| crystal | case | method | remark | result |
|---|---|---|---|---|
| NH3* + Br* -> NH2* + HBr* on Mo (111) | - | harmonic transition-state theory on rev-vdW-DF2 | this method missed its lab check on barriers | log10 of the forward reaction rate per site in s⁻¹ at unit coverages and 200 °C -7.2; log10 of the forward reaction rate per site in s⁻¹ at unit coverages and 300 °C -3.7; log10 of the forward reaction rate per site in s⁻¹ at unit coverages and 400 °C -1.3; log10 of the backward rate constant in site⁻¹ s⁻¹ at 300 °C and unit coverages 11.3 |
| the reaction RhCp(CO)2* + O* → RhCp(CO)* + CO2* on Rh(111) precovered with 10.2 O per nm² | 1.57 nm² cell | harmonic transition-state theory on optB88-vdW//rev-vdW-DF2 | the same calculation in rev-vdW-DF2 missed its lab check on clean surfaces' barriers; may be too fast, as any rise to the separated fragments isn't counted | log10 of the forward reaction rate per site in s⁻¹ at unit coverages and 200 °C 0.7; log10 of the forward reaction rate per site in s⁻¹ at unit coverages and 300 °C 2.9; log10 of the forward reaction rate per site in s⁻¹ at unit coverages and 400 °C 4.4 |
| CH2CHO* + O* -> CH2CO* + OH* on Ru (0001) | - | harmonic transition-state theory on optB88-vdW//rev-vdW-DF2 | the same calculation in rev-vdW-DF2 missed its lab check on barriers | log10 of the forward reaction rate per site in s⁻¹ at unit coverages and 200 °C -0.8; log10 of the forward reaction rate per site in s⁻¹ at unit coverages and 300 °C 1.7; log10 of the forward reaction rate per site in s⁻¹ at unit coverages and 400 °C 3.5; log10 of the backward rate constant in site⁻¹ s⁻¹ at 300 °C and unit coverages 4.8 |